At the HSE06 ΔSCF on r²SCAN+rVV10 geometries level, a surface Hf atom (bonded to 6 O, and to N of the adsorbate; 1.9 Å below the adsorbate-free surface's top heavy atom) beside the adsorbed product of the step O-H* + SiH2(NEt2)2 → O-SiH2(NEt2)* + HNEt2 on hydroxylated m-HfO₂(1̄11) termination (per nm²: 2.3 terminal OH, 2.3 μ-OH, 2.3 H₂O) (coverage 0.76 per nm²) (remark: its lab check passed, but had no case like this; the product may have lower forms; less sure for a transition metal in a compound) shows a Hf 4f7/2 chemical shift referenced to the substrate's own Hf 4f7/2 line of 0.39 eV.